{"formula": "tetragonal BrH2ISr2", "sg": "P4mm, tetragonal", "xc": "r2SCAN+rVV10", "min. optical phonon freq. (Γ point) [cm-1]": 74, "frequency of the highest optical mode at the Γ point (LO–TO splitting included) [cm-1]": 1024, "mean polar phonon frequency [cm-1]": 109}
{"formula": "rhombohedral ClHo5O7", "sg": "R-3m, rhombohedral", "xc": "r2SCAN+D4", "min. optical phonon freq. (Γ point) [cm-1]": 19, "frequency of the highest optical mode at the Γ point (LO–TO splitting included) [cm-1]": 614, "minimum principal static dielectric constant ε_s,min": 9.75}
{"formula": "orthorhombic AlLi3Sb2", "sg": "Ibam, orthorhombic", "xc": "r2SCAN+rVV10", "min. optical phonon freq. (Γ point) [cm-1]": 53, "frequency of the highest optical mode at the Γ point (LO–TO splitting included) [cm-1]": 412}
{"formula": "antiperovskite BiMg3N", "xc": "r2SCAN+rVV10", "min. optical phonon freq. (Γ point) [cm-1]": 146, "frequency of the highest optical mode at the Γ point (LO–TO splitting included) [cm-1]": 502, "mean polar phonon frequency [cm-1]": 190}
{"formula": "monoclinic CCa2I2N2", "sg": "C2/m, monoclinic", "xc": "r2SCAN+rVV10", "min. optical phonon freq. (Γ point) [cm-1]": 53, "frequency of the highest optical mode at the Γ point (LO–TO splitting included) [cm-1]": 2105}
{"formula": "monoclinic O8SeTe3", "sg": "P21, monoclinic", "xc": "r2SCAN+rVV10", "min. optical phonon freq. (Γ point) [cm-1]": 45, "frequency of the highest optical mode at the Γ point (LO–TO splitting included) [cm-1]": 903, "minimum principal static dielectric constant ε_s,min": 17.56}
{"formula": "triclinic Al2Be3F14Na2", "sg": "P1, triclinic", "xc": "r2SCAN+rVV10", "min. optical phonon freq. (Γ point) [cm-1]": 38, "frequency of the highest optical mode at the Γ point (LO–TO splitting included) [cm-1]": 953}
{"formula": "monoclinic Ag2I6Se", "sg": "C2/m, monoclinic", "xc": "r2SCAN+rVV10", "min. optical phonon freq. (Γ point) [cm-1]": 7, "frequency of the highest optical mode at the Γ point (LO–TO splitting included) [cm-1]": 172}
{"formula": "monoclinic As2BK3", "sg": "C2/c, monoclinic", "xc": "r2SCAN+rVV10", "min. optical phonon freq. (Γ point) [cm-1]": 56, "frequency of the highest optical mode at the Γ point (LO–TO splitting included) [cm-1]": 1029}
{"formula": "orthorhombic CaLiP", "sg": "Pnma, orthorhombic", "xc": "r2SCAN+rVV10", "min. optical phonon freq. (Γ point) [cm-1]": 119, "frequency of the highest optical mode at the Γ point (LO–TO splitting included) [cm-1]": 439}
{"formula": "2H-Se2W", "xc": "r2SCAN+rVV10", "min. optical phonon freq. (Γ point) [cm-1]": 22, "frequency of the highest optical mode at the Γ point (LO–TO splitting included) [cm-1]": 310, "mean polar phonon frequency [cm-1]": 252}
{"formula": "tetragonal AlBe2CuTe4", "sg": "I-4, tetragonal", "xc": "r2SCAN+rVV10", "min. optical phonon freq. (Γ point) [cm-1]": 75, "frequency of the highest optical mode at the Γ point (LO–TO splitting included) [cm-1]": 483}
{"formula": "tetragonal Pb2S4Th", "sg": "I-42d, tetragonal", "xc": "r2SCAN+rVV10", "min. optical phonon freq. (Γ point) [cm-1]": 34, "frequency of the highest optical mode at the Γ point (LO–TO splitting included) [cm-1]": 295}
{"formula": "triclinic Br5Cl3TaTl", "sg": "P1, triclinic", "xc": "r2SCAN+rVV10", "min. optical phonon freq. (Γ point) [cm-1]": 21, "frequency of the highest optical mode at the Γ point (LO–TO splitting included) [cm-1]": 380}
{"formula": "orthorhombic CsLiSe3Ti", "sg": "Cmc21, orthorhombic", "xc": "r2SCAN+rVV10", "min. optical phonon freq. (Γ point) [cm-1]": 36, "frequency of the highest optical mode at the Γ point (LO–TO splitting included) [cm-1]": 456}
{"formula": "skippenite (Bi2TeSe2)", "sg": "R-3m", "xc": "r2SCAN+rVV10", "min. optical phonon freq. (Γ point) [cm-1]": 42, "frequency of the highest optical mode at the Γ point (LO–TO splitting included) [cm-1]": 171, "mean polar phonon frequency [cm-1]": 68}